Computed values

With r²SCAN+U, we obtain for KTP-type KVO(PO4) an electrons per atom (filled shells, K 3p) of 6.0, a band centre from the valence band top (filled shells, K 3p) of -12.44 eV, an electrons per atom (filled shells, V 3d) of 2.9, a band centre from the valence band top (filled shells, V 3d) of -3.54 eV, an electrons per atom (filled shells, P 3p) of 1.0 and a band centre from the valence band top (filled shells, P 3p) of -6.22 eV.
With r²SCAN+U, we obtain for MnGeO3 [Pmma, orthorhombic] an elastic constant (C11) of 346 GPa, an elastic constant (C12) of 89.7 GPa, an elastic constant (C13) of 137 GPa, an elastic constant (C22) of 396 GPa, an elastic constant (C23) of 70.6 GPa and an elastic constant (C33) of 392 GPa.
Calculations on CuNiSbSe3 [P212121, orthorhombic] with r²SCAN yield a mean Bader charge (Cu) of 0.43 e, a mean Bader charge (Ni) of 0.38 e, a mean Bader charge (Sb) of 0.88 e and a mean Bader charge (Se) of -0.56 e.
Calculations on BaAgSeF [P4/nmm, tetragonal] with HSE06 yield a calculated least direct gap of 2.27 eV and a calculated band gap with spin-orbit coupling of 2.19 eV.